Simulation summary

A15 Mo$_3$Sn, -3% biaxial strain in (001), no Poisson relaxation by r²SCAN → mean nearest-neighbour distance 2.557 Å, min. Mo–1NN distance 2.457 Å, distance from Mo to its farthest first-shell neighbor 3.094 Å